D019 WIr$_{3}$, Y$_\text{W}$, 1/6 substitution / r2SCAN+SOC (remark: doubtful: it includes the strain energy of another functional's geometry) / energy of substitution: -0.68 eV
MgLaSn (P6$_{3}$/mmc, hexagonal), In$_\text{Mg}$, 1/12 substitution / r2SCAN / energy of substitution: 0.06 eV
Ti2C (I41/amd), Mg substituting for Ti, 1 in 16 / PBEsol / energy of substitution: 2.10 eV
TaNbMoMn (P4mm, tetragonal), Cr$_\text{Mn}$, 1/8 substitution / SevenNet-l3i5 (machine-learned potential) / energy of substitution: 0.42 eV
SnSe$_{5}$ (C2/m, monoclinic), Al$_\text{Sn}$, 1/6 substitution / PET-OMat-S (machine-learned potential) (remark: doubtful: it includes the strain energy of another functional's geometry) / energy of substitution: -0.78 eV
Ta$_{2}$NbSiC$_{4}$ (P3m1, trigonal), Ge$_\text{C}$ (next to 1 Nb and 3 Ta), 1/16 substitution / PET-MAD-S 1.6 (machine-learned potential) / energy of substitution: 3.24 eV
Cd3Zn3Se5Te (Cm), Al substituting for Cd (site 2 of 3), 1 in 9 / LDA (remark: doubtful: it includes the strain energy of another functional's geometry) / energy of substitution: 0.36 eV
Ge3Zr2TiO9 (P3), Sn substituting for Ge (site 2 of 3), 1 in 9 / LDA (remark: doubtful: it includes the strain energy of another functional's geometry) / energy of substitution: -0.47 eV
CaRhP (P2$_{1}$3, cubic), S$_\text{P}$, 1/8 substitution / HSE06 / energy of substitution: -0.08 eV
TiMo$_{2}$Al$_{8}$ (Cm, monoclinic), W$_\text{Mo}$ (next to 12 Al), 1/10 substitution / vdW-DF3-opt2 (remark: doubtful: it includes the strain energy of another functional's geometry) / energy of substitution: 0.56 eV
D022 vanadium trialuminide, Au$_\text{Al}$ (site 2 of 2), 1/27 substitution / PET-OMat-S (machine-learned potential) / energy of substitution: -0.13 eV
chalcopyrite AgGaS2 (I-42d), Cu substituting for Ag, 1 in 8 / PBEsol / energy of substitution: -0.19 eV